| Compound | Symmetry | Functional | Result |
|---|---|---|---|
| NiPO₄ (nickel(III) phosphate) | C2, #5 | r²SCAN+U | bare plasma frequency ωpl 0.79 eV; Fermi velocity vF (rms) 1.68 ×10⁵ m/s; ρλ 137 ×10⁻¹⁶ Ω m²; plasma frequency along the direction where it is lowest 0.47 eV; largest intraband plasma frequency 0.94 eV; product of resistivity and electron mean free path along the most favourable axis 103 ×10⁻¹⁶ Ω m² |
| PSnSr | P4/nmm, #129 | r²SCAN+rVV10 | bare plasma frequency ωpl 4.15 eV; Fermi velocity vF (rms) 8.17 ×10⁵ m/s; ρλ 26.4 ×10⁻¹⁶ Ω m²; plasma frequency along the direction where it is lowest 1.85 eV; largest intraband plasma frequency 4.91 eV; product of resistivity and electron mean free path along the most favourable axis 19.8 ×10⁻¹⁶ Ω m² |
| Ba8RhAg2 | C2/m | r²SCAN+rVV10 | bare plasma frequency ωpl 1.35 eV; Fermi velocity vF (rms) 2.31 ×10⁵ m/s; ρλ 67.4 ×10⁻¹⁶ Ω m²; plasma frequency along the direction where it is lowest 1.27 eV; largest intraband plasma frequency 1.39 eV; product of resistivity and electron mean free path along the most favourable axis 62.5 ×10⁻¹⁶ Ω m² |
| Au₃CsGa₂ | Pnma, #62 | DFT-r2SCAN | bare plasma frequency ωpl 2.94 eV; Fermi velocity vF (rms) 5.01 ×10⁵ m/s; ρλ 30.2 ×10⁻¹⁶ Ω m²; plasma frequency along the direction where it is lowest 1.94 eV; largest intraband plasma frequency 3.85 eV; product of resistivity and electron mean free path along the most favourable axis 19.0 ×10⁻¹⁶ Ω m² |
| Zr2Ti5Co2Pd | P4/mbm | DFT-r2SCAN | bare plasma frequency ωpl 2.62 eV; Fermi velocity vF (rms) 2.01 ×10⁵ m/s; ρλ 16.4 ×10⁻¹⁶ Ω m²; plasma frequency along the direction where it is lowest 1.83 eV; largest intraband plasma frequency 3.72 eV; product of resistivity and electron mean free path along the most favourable axis 8.84 ×10⁻¹⁶ Ω m² |
| AuGaMg₄ | R-3m, #166 | DFT-r2SCAN | bare plasma frequency ωpl 5.49 eV; Fermi velocity vF (rms) 8.29 ×10⁵ m/s; ρλ 14.4 ×10⁻¹⁶ Ω m²; plasma frequency along the direction where it is lowest 4.83 eV; largest intraband plasma frequency 5.79 eV; product of resistivity and electron mean free path along the most favourable axis 13.0 ×10⁻¹⁶ Ω m² |
| Al₃PdSr | Cmcm, #63 | DFT-r2SCAN | bare plasma frequency ωpl 3.96 eV; Fermi velocity vF (rms) 6.64 ×10⁵ m/s; ρλ 21.9 ×10⁻¹⁶ Ω m²; plasma frequency along the direction where it is lowest 3.70 eV; largest intraband plasma frequency 4.14 eV; product of resistivity and electron mean free path along the most favourable axis 20.4 ×10⁻¹⁶ Ω m² |
| As₄NiPd₃Zr₃ | Pm, #6 | DFT-r2SCAN | bare plasma frequency ωpl 1.05 eV; Fermi velocity vF (rms) 2.63 ×10⁵ m/s; ρλ 126 ×10⁻¹⁶ Ω m²; plasma frequency along the direction where it is lowest 0.82 eV; largest intraband plasma frequency 1.19 eV; product of resistivity and electron mean free path along the most favourable axis 104 ×10⁻¹⁶ Ω m² |
| Ga₂Mg₃Zn₄ | C2/m, #12 | DFT-r2SCAN | bare plasma frequency ωpl 6.59 eV; Fermi velocity vF (rms) 10.2 ×10⁵ m/s; ρλ 12.4 ×10⁻¹⁶ Ω m²; plasma frequency along the direction where it is lowest 5.78 eV; largest intraband plasma frequency 7.46 eV; product of resistivity and electron mean free path along the most favourable axis 10.3 ×10⁻¹⁶ Ω m² |
| Ag₃CrS₄ | Pmn2₁, #31 | DFT-r2SCAN | bare plasma frequency ωpl 1.06 eV; Fermi velocity vF (rms) 1.40 ×10⁵ m/s; ρλ 66.6 ×10⁻¹⁶ Ω m²; plasma frequency along the direction where it is lowest 0.90 eV; largest intraband plasma frequency 1.26 eV; product of resistivity and electron mean free path along the most favourable axis 48.7 ×10⁻¹⁶ Ω m² |
| MgNiZn4 | Pmma | DFT-r2SCAN | bare plasma frequency ωpl 5.83 eV; Fermi velocity vF (rms) 7.31 ×10⁵ m/s; ρλ 11.6 ×10⁻¹⁶ Ω m²; plasma frequency along the direction where it is lowest 5.39 eV; largest intraband plasma frequency 6.11 eV; product of resistivity and electron mean free path along the most favourable axis 10.6 ×10⁻¹⁶ Ω m² |
| CuSe₅Ta₂ | Cmcm, #63 | r²SCAN+rVV10 | bare plasma frequency ωpl 2.67 eV; Fermi velocity vF (rms) 3.48 ×10⁵ m/s; ρλ 30.3 ×10⁻¹⁶ Ω m²; plasma frequency along the direction where it is lowest 0.46 eV; largest intraband plasma frequency 4.37 eV; product of resistivity and electron mean free path along the most favourable axis 13.2 ×10⁻¹⁶ Ω m² |
| Cl₆NaV₂ | C2/m, #12 | r²SCAN+U | bare plasma frequency ωpl 0.37 eV; Fermi velocity vF (rms) 0.76 ×10⁵ m/s; ρλ 290 ×10⁻¹⁶ Ω m²; plasma frequency along the direction where it is lowest 0.13 eV; largest intraband plasma frequency 0.54 eV; product of resistivity and electron mean free path along the most favourable axis 144 ×10⁻¹⁶ Ω m² |
| Ge₃La₃Si₂ | Cmcm, #63 | DFT-r2SCAN | bare plasma frequency ωpl 2.92 eV; Fermi velocity vF (rms) 4.02 ×10⁵ m/s; ρλ 25.2 ×10⁻¹⁶ Ω m²; plasma frequency along the direction where it is lowest 2.01 eV; largest intraband plasma frequency 3.64 eV; product of resistivity and electron mean free path along the most favourable axis 16.4 ×10⁻¹⁶ Ω m² |
| CuGeTa₄ | I422, #97 | DFT-r2SCAN | bare plasma frequency ωpl 3.51 eV; Fermi velocity vF (rms) 3.87 ×10⁵ m/s; ρλ 16.3 ×10⁻¹⁶ Ω m²; plasma frequency along the direction where it is lowest 2.80 eV; largest intraband plasma frequency 4.61 eV; product of resistivity and electron mean free path along the most favourable axis 9.28 ×10⁻¹⁶ Ω m² |
| Cu2AuAl | Pmmn | DFT-r2SCAN | bare plasma frequency ωpl 7.36 eV; Fermi velocity vF (rms) 10.0 ×10⁵ m/s; ρλ 9.64 ×10⁻¹⁶ Ω m²; plasma frequency along the direction where it is lowest 6.61 eV; largest intraband plasma frequency 8.49 eV; product of resistivity and electron mean free path along the most favourable axis 7.61 ×10⁻¹⁶ Ω m² |
| Fe₃Al (triiron aluminide) | P4/mmm, #123 | DFT-r2SCAN | bare plasma frequency ωpl 5.14 eV; Fermi velocity vF (rms) 5.25 ×10⁵ m/s; ρλ 11.9 ×10⁻¹⁶ Ω m²; plasma frequency along the direction where it is lowest 4.74 eV; largest intraband plasma frequency 5.33 eV; product of resistivity and electron mean free path along the most favourable axis 11.1 ×10⁻¹⁶ Ω m² |
| MnRu₄V₅ | P4/mmm, #123 | DFT-r2SCAN | bare plasma frequency ωpl 4.69 eV; Fermi velocity vF (rms) 3.50 ×10⁵ m/s; ρλ 8.51 ×10⁻¹⁶ Ω m²; plasma frequency along the direction where it is lowest 3.53 eV; largest intraband plasma frequency 5.17 eV; product of resistivity and electron mean free path along the most favourable axis 6.98 ×10⁻¹⁶ Ω m² |
| D8m pentamolybdenum trisilicide | - | DFT-r2SCAN | bare plasma frequency ωpl 3.41 eV; Fermi velocity vF (rms) 3.62 ×10⁵ m/s; ρλ 16.1 ×10⁻¹⁶ Ω m²; plasma frequency along the direction where it is lowest 3.22 eV; largest intraband plasma frequency 3.51 eV; product of resistivity and electron mean free path along the most favourable axis 15.3 ×10⁻¹⁶ Ω m² |
| CuIrMgSn | F-43m, #216 | DFT-r2SCAN | bare plasma frequency ωpl 6.82 eV; Fermi velocity vF (rms) 8.58 ×10⁵ m/s; ρλ 9.32 ×10⁻¹⁶ Ω m² |
| Ca₃Mg₂Pd₃ | P6₃/mcm, #193 | DFT-r2SCAN | bare plasma frequency ωpl 3.36 eV; Fermi velocity vF (rms) 4.75 ×10⁵ m/s; ρλ 22.5 ×10⁻¹⁶ Ω m²; plasma frequency along the direction where it is lowest 3.13 eV; largest intraband plasma frequency 3.78 eV; product of resistivity and electron mean free path along the most favourable axis 17.8 ×10⁻¹⁶ Ω m² |
| Ba₂Si₄Zn₃ | C2/m, #12 | DFT-r2SCAN | bare plasma frequency ωpl 2.10 eV; Fermi velocity vF (rms) 5.54 ×10⁵ m/s; ρλ 66.1 ×10⁻¹⁶ Ω m²; plasma frequency along the direction where it is lowest 1.57 eV; largest intraband plasma frequency 2.61 eV; product of resistivity and electron mean free path along the most favourable axis 45.0 ×10⁻¹⁶ Ω m² |
| BaNi2Rh | R-3m | DFT-r2SCAN | bare plasma frequency ωpl 2.60 eV; Fermi velocity vF (rms) 1.79 ×10⁵ m/s; ρλ 23.3 ×10⁻¹⁶ Ω m²; plasma frequency along the direction where it is lowest 0.51 eV; largest intraband plasma frequency 3.17 eV; product of resistivity and electron mean free path along the most favourable axis 15.7 ×10⁻¹⁶ Ω m² |
| PTeZr | P4/nmm, #129 | r²SCAN+rVV10 | bare plasma frequency ωpl 4.28 eV; Fermi velocity vF (rms) 8.50 ×10⁵ m/s; ρλ 23.3 ×10⁻¹⁶ Ω m²; plasma frequency along the direction where it is lowest 1.15 eV; largest intraband plasma frequency 5.18 eV; product of resistivity and electron mean free path along the most favourable axis 15.9 ×10⁻¹⁶ Ω m² |
| CuMgZn₁₁ | C2/m, #12 | DFT-r2SCAN | bare plasma frequency ωpl 6.96 eV; Fermi velocity vF (rms) 9.17 ×10⁵ m/s; ρλ 9.98 ×10⁻¹⁶ Ω m²; plasma frequency along the direction where it is lowest 6.60 eV; largest intraband plasma frequency 7.39 eV; product of resistivity and electron mean free path along the most favourable axis 9.29 ×10⁻¹⁶ Ω m² |
| Ca₃PdSi₃ | Cmcm, #63 | DFT-r2SCAN | bare plasma frequency ωpl 1.78 eV; Fermi velocity vF (rms) 2.96 ×10⁵ m/s; ρλ 49.5 ×10⁻¹⁶ Ω m²; plasma frequency along the direction where it is lowest 1.07 eV; largest intraband plasma frequency 2.29 eV; product of resistivity and electron mean free path along the most favourable axis 31.3 ×10⁻¹⁶ Ω m² |
| Al₂Ga₃Mg | Cmmm, #65 | DFT-r2SCAN | bare plasma frequency ωpl 10.19 eV; Fermi velocity vF (rms) 13.9 ×10⁵ m/s; ρλ 6.89 ×10⁻¹⁶ Ω m²; plasma frequency along the direction where it is lowest 9.64 eV; largest intraband plasma frequency 10.62 eV; product of resistivity and electron mean free path along the most favourable axis 6.41 ×10⁻¹⁶ Ω m² |
| EuGa₄ | I4/mmm, #139 | DFT-r2SCAN | bare plasma frequency ωpl 4.25 eV; Fermi velocity vF (rms) 7.04 ×10⁵ m/s; ρλ 21.4 ×10⁻¹⁶ Ω m²; plasma frequency along the direction where it is lowest 2.92 eV; largest intraband plasma frequency 4.78 eV; product of resistivity and electron mean free path along the most favourable axis 17.9 ×10⁻¹⁶ Ω m² |
| CuAu12Al6 | R-3 | DFT-r2SCAN | bare plasma frequency ωpl 4.60 eV; Fermi velocity vF (rms) 6.12 ×10⁵ m/s; ρλ 15.5 ×10⁻¹⁶ Ω m²; plasma frequency along the direction where it is lowest 4.52 eV; largest intraband plasma frequency 4.75 eV; product of resistivity and electron mean free path along the most favourable axis 14.9 ×10⁻¹⁶ Ω m² |
| F₄O₄Pd₂RaSr₃ | P4mm, #99 | DFT-r2SCAN | bare plasma frequency ωpl 1.81 eV; Fermi velocity vF (rms) 2.75 ×10⁵ m/s; ρλ 63.3 ×10⁻¹⁶ Ω m²; plasma frequency along the direction where it is lowest 0.01 eV; largest intraband plasma frequency 2.22 eV; product of resistivity and electron mean free path along the most favourable axis 42.2 ×10⁻¹⁶ Ω m² |
| PdRhZr₂ | Amm2, #38 | DFT-r2SCAN | bare plasma frequency ωpl 4.12 eV; Fermi velocity vF (rms) 3.95 ×10⁵ m/s; ρλ 12.2 ×10⁻¹⁶ Ω m²; plasma frequency along the direction where it is lowest 3.63 eV; largest intraband plasma frequency 4.41 eV; product of resistivity and electron mean free path along the most favourable axis 11.1 ×10⁻¹⁶ Ω m² |
| CoGa₃Ru₂ | P4/mmm, #123 | DFT-r2SCAN | bare plasma frequency ωpl 4.62 eV; Fermi velocity vF (rms) 4.08 ×10⁵ m/s; ρλ 11.1 ×10⁻¹⁶ Ω m²; plasma frequency along the direction where it is lowest 3.70 eV; largest intraband plasma frequency 5.01 eV; product of resistivity and electron mean free path along the most favourable axis 9.51 ×10⁻¹⁶ Ω m² |